Formula  Space group  Theory  Computed electronic band gap [eV]
Ba4PdSe5  I4/m, no. 87  HSE06 hybrid DFT  0.93